First-principles data

monoclinic silver metaborate (AgBO2) (space group C2/c), (001)-oriented surface, 3.8 Å film / DFT-HSE06 / surface formation energy 0.44 J m-2
(100)-oriented tetragonal ScPdAuAg surface (space group I-4m2), 8.0 Å film / PET-MAD-S 1.6 (machine-learned potential) / surface formation energy 1.41 J m-2
VRh8 (space group I4/mmm), (100) surface, 8.0 Å film / DFT-r2SCAN / surface formation energy 2.63 J m-2
(010)-oriented orthorhombic CaNiAl surface (space group Pbcm), 11.2 Å film / DFT-r2SCAN / surface formation energy 1.46 J m-2